Calculations on neutral interstitial nitrogen (N_i) in tetragonal Rh4Cu5 intermetallic in I4/mmm, No. 139 (27 atoms per supercell) with r2SCAN yield a density of states within about 0.4 eV of the Fermi energy of 0.930 states/eV per atom.
With r2SCAN+SOC, we obtain for the (110) facet of tetragonal Zr2Ag3 intermetallic in I4/mmm, No. 139 (film 7.1 angstroms in thickness) an E_vac − EF of 3.96 eV.
With WC, we obtain for the (0001) facet of rhombohedral Pd3Zn2Al2 intermetallic in R-3m, No. 166 (film 6.8 angstroms in thickness) (remark: doubtful: it includes the strain energy of another functional's geometry) a surface formation energy of 1.46 J/m2.
Calculations on the (110) surface of Ti5Co3Al2 in P4/mmm (8.1 Å film) with BEEF-vdW yield a calculated bandgap of 0.00 eV.
Calculations on a neutral fluorine vacancy (V_F) in rhombohedral GaF3 (32 atoms per supercell) with HSE06 yield a calculated maximum gap around the Fermi energy of 5.214 eV, a calculated highest occupied to lowest unoccupied eigenvalue gap of 1.175 eV, a total spin magnetic moment of the cell of 1 Bohr magnetons and a largest on-site spin moment of 0.056 Bohr magnetons. When undoped GaF3 (R-3c) is measured, the band gap is 9.8 eV.
Calculations on the (101) facet of tetragonal vanadium selenide (V5Se4) in I4/m, No. 87 (film 12.3 angstroms in thickness) with r2SCAN (remark: doubtful: the cells may differ in a second way, such as a distortion that only some of them made, so their differences needn't come from the stated change) yield an E_vac − EF of 3.98 eV.
With r2SCAN, we obtain for a neutral silver vacancy (V_Ag) (10-fold site) in orthorhombic Ag4Zn2Al intermetallic in Cmmm, No. 65 (supercell size: 28 atoms, reference: pure elements) a formation energy E_f of 0.71 eV.
With PBEsol, we obtain for the (001) facet of tetragonal vanadium silver sulfide (V4AgS8) in I-4m2, No. 119 (film 9.6 angstroms in thickness) a net magnetization of 0.17 μB/atom.
With MACE-MPA-0 (machine-learned potential), we obtain for Ni12AlAs3 in P4/mmm a formation enthalpy of -0.24 eV per atom.
Calculations on a neutral Li interstitial in YSc5InN7 in Cm (28-atom cell, from the pure elements) with r2SCAN yield a formation energy E_f of 2.45 eV.
Calculations on neutral hafnium on the titanium site (Hf_Ti) (next to 4 C and 2 N) in orthorhombic TiHfCN in Pmm2, No. 25 (32 atoms per supercell) with HSE12s yield a density of states within about 0.4 eV of the Fermi energy of 0.215 states/eV per atom.
With HISS, we obtain for the (101) facet of tetragonal Zr3PdZn2 intermetallic in P4/mmm, No. 123 (film 12.5 angstroms in thickness) an E_vac − EF of 3.91 eV.